First-principles data

CCSD(T)//ωB97X-D3(BJ) run on gas-phase dissociative ionization e⁻ + EtSH → CH2CH2SH⁺ (rearranged) + H + 2 e⁻, parent molecule: ethanethiol (remark: not checked against measurements) finished: thermodynamic energy threshold E_thr at 0 K = 10.98 eV
ωB97M-V//r2SCAN+rVV10 run on Ti(OiPr)4 adsorbed on fluorinated β-Ga2O3(010), with 2.9 terminal F and 8.7 bridging F per nm², coverage 0.49 per nm², intact (remark: not checked against measurements; the surface is metastable, as it has a lower form) finished: ΔE_ads (negative means binding) = -3.44 eV
RPBE//r2SCAN+rVV10 run on hydroxylated bixbyite In2O3(111), with 3.4 bridging OH per nm², reaction O-H* + In(acac)3 → O-In(acac)2* + Hacac (first ligand exchange), 1.78 nm² cell (remark: r2SCAN+rVV10 missed its lab check on barriers) finished: energetic span of the reaction path, desorption included (largest rise from any state to a later one) = 1.75 eV
rev-vdW-DF2 run on otherwise H-terminated Ge(001)-2×1, band of the umbrella of GeH3 bonded to Ge (one mode per cell) at the reacting site before the step GeH3* → GeH* + H2(g) (at the two atoms of one dimer (Ge-GeH3 and Ge-H)), 2.6 nm² cell finished: wave number (harmonic) = 736 cm⁻¹
LAK + Landauer transport run on hcp Ru(0001) / D513 Pd2Al3(11-20) junction, listed from the bottom up, matched at 12:2 surface cells, strained by up to 2.4%, close-packed rows parallel (remark: the same calculation in r2SCAN missed its lab check on sharp joins of pure metals; an idealized interface) finished: RA = 2.35 fΩ m², average electron reflection coefficient, incident from the bottom Ru = 83.4 %, mean R for electrons entering the interface from the upper Pd2Al3 = 48.2 %, ballistic Landauer conductance per unit area = 0.2800 ×10¹⁵ S/m²
DFT-HSE06 run on diamond cubic Si in Fd-3m, interstitial Al (remark: a charge may not be stable; a lower state may be missing; this method missed its lab check) finished: (2+/+) thermodynamic transition level above the valence band edge = 0.20 eV, (2+/+) thermodynamic transition level below the conduction band edge = 0.94 eV; vs measured: Si (Fd-3m): defect level above the valence band 0.17 eV (for Al, interstitial Al, double donor, second donor level (+/++)), defect level above the valence band 0.17 eV (for Al, interstitial Al, tetrahedral site, double donor (+/++), approximate, DLTS and EPR)
r2SCAN+rVV10 run on chlorinated α-Al2O3(0001), with 5.1 terminal Cl and 5.1 bridging OH per nm², etch step *AlCl + *OH + HCl(g) → *AlCl-Cl + H2O(g) (HCl turning OH into H2O), 1.37 nm² cell (remark: not checked against measurements; includes a rearrangement after desorption) finished: effective barrier including desorption, defined as the largest rise from any state to a later state = 1.38 eV
DFT-HSE06 run on an O vacancy with added H near the interface of amorphous SiO2 on amorphous InGaZnO4 (model 2), 1.3 Å into the amorphous InGaZnO4 from interface 2 (remark: one site in one model; shallow levels aren't counted; the passivant doesn't stay bonded at the defect; its depth differs with its charge) finished: q for E_VBM ≤ EF ≤ E_CBM in a-InGaZnO4 = 3 e
DFT-HSE06 run on monoclinic HfO2 in P21/c, Fe on Hf's site, charge -2, spin 2, about C1 symmetry, nucleus: O with 3 Hf at 2.08 to 2.19 Å and 1 Fe at 2.31 Å, 2.31 Å from the atom with the most spin finished: PAW-sphere p spin population of the atom = 0.020 electrons
PBEsol on rescaled r2SCAN geometries run on aluminium in Fm-3m, unsupported (111) film with a thickness of 0.46 nm, made, 2 atomic layers finished: N(EF) = 0.534 states/(eV atom)
r2SCAN ΔSCF run on W(001)/orthorhombic Hf0.5Zr0.5O2/W(001) stack, O atom (bonded to 2 Zr at 2.11 to 2.25 Å and 2 Hf at 2.21 to 2.34 Å; 4.3 Å into the orthorhombic Hf0.5Zr0.5O2 from the electrode's outer plane that the polarization points away from) in a stack (remark: atoms' shifts narrowly missed their lab check; one small model of the interface; the oxide's binding energies are probably too high) finished: O 1s core-level binding energy referenced to EF and calibrated against one experimental peak = 531.16 eV
RPBE//rev-vdW-DF2 run on CH3CNHCH2* dissociation to CH3CNCH2* + H* on Ni-terminated δ-Ni2Si(100) (cell axes ordered b < a < c) (remark: not checked against measurements) finished: energy change of the surface reaction, each species adsorbed on its own = 0.30 eV
vdW-DF2 run on bis(bis(trimethylsilyl)amido)germanium adsorbed on bare Cu(111), coverage 0.67 per nm², intact finished: shortest Ge(adsorbate)-Cu(surface) bond length = 2.57 Å
CCSD(T)//ωB97X-D3(BJ) run on gas-phase bond fission of SnFI yielding SnF + I (remark: not checked against measurements) finished: bond cleavage energy at 0 K = 2.74 eV
ωB97M-V/SMD//B3LYP-D4 run on the intermediate in the aqueous oxidation of the Si-Si bond of SiF3-Si(SiH3)3 (a cluster model of silicon) by HO2⁻, 3 further explicit waters, etchant at 1 mol/L, multistep oxidation; at this point: adduct finished: bond order (Wiberg) of the Si–Si linkage to the departing fragment = 0.81, net atomic charge of the silicon centre from intrinsic atomic orbitals = 1.70 e, IAO charge on the leaving Si = -0.28 e, Si-O Wiberg bond order (new bond) = 0.55
r2SCAN+rVV10 on rev-vdW-DF2 geometries run on 4H-SiC(0001), with one OH on each top Si atom, ordered monolayer of the aminosilane C22H49NSi (O-H* + R-SiMe2(NMe2) → O-SiMe2R* + HNMe2, R = octadecyl), 2.04 molecules per nm², 1 per cell (remark: this kind of calculation missed its lab check; on the hexagonally stacked one of this polytype's two terraces; such changes were mostly too negative) finished: work function change upon coating (vacuum level shift, no band bending) = 0.01 eV